Simulation summary

At the r2SCAN level, La2Pt4ZnSb3 [P-4m2] shows a Re(ε) at 633 nm of 3.6 and an imaginary part of the relative permittivity at 633 nm of 15.
According to r2SCAN+rVV10, Ca3Th2HfAs6 [C2/m] has a dNN(Hf–As) of 2.79 Å, a dNN(Th–As) of 2.95 Å and a dNN(Ca–As) of 2.96 Å.
According to r2SCAN, RhGeS [P21] has an electron effective mass along a direction 14° from [001] of 0.84 m_0, an electron mass in a direction 14° away from the perpendicular to the b–c plane of 3.0 m_0 and a conduction-band effective mass along b of 4.3 m_0.
According to r2SCAN shifted to the HSE06 gap, CsK2IrO4 [I4/mmm] has a n(0) of 1.99, a clamped-ion dielectric permittivity ε(∞) of 3.96, an optical constant n at 589 nm of 2.12, a long-wavelength Δn of 0.440, a birefringence Δn at 589 nm of 0.559 and a lowest photon energy with direct absorption coefficient α_dir ≥ 1 μm⁻¹ of 2.71 eV.
According to r2SCAN, Rb2Tl2RhO6 [C2/m] has a dNN(Rh–O) of 2.00 Å, a dNN(Tl–O) of 2.31 Å and a dNN(Rb–O) of 2.81 Å.
According to r2SCAN+rVV10, AuGa5Te8 [C2] has a formation energy relative to the convex hull of 4 meV/atom, a crystal binding energy relative to isolated atoms of 3.13 eV atom⁻¹, a crystal density of 6.10 g/cm3 and a ΔEf with SOC of -0.335 eV atom⁻¹.
At the r2SCAN+rVV10 level, Na2ThBr6 [Pnnm] shows a hole effective mass along [001] of 2.5 m_0, an effective hole mass parallel to b of 7.2 m_0 and a mh* along a of 7.7 m_0.
At the r2SCAN level, FeCo3Pt4 [Pmma] shows an average volume per atom of 13.5 Å^3/atom.